Calculated properties

r2SCAN+rVV10 gives Rb2CuTaS4 [Fddd] a density of 4.11 g cm⁻³, a signed distance to the hull of all other phases (positive above) of -13 meV per atom and a cohesive energy of 4.58 eV/atom. r2SCAN predicts that MnFeNi2 [P4/mmm] has a total magnetic moment per atom of 2.1 μB/atom. r2SCAN gives Sc5Ga3 [Pbam] a density of 4.41 g cm⁻³, a signed distance to the hull of all other phases (positive above) of 50 meV per atom, a cohesive energy of 4.14 eV/atom and a DOS at the Fermi level of 0.68 per eV per atom. r2SCAN+U predicts that LiMn2F6 [C2] has a calculated direct gap Eg^dir of 1.32 eV.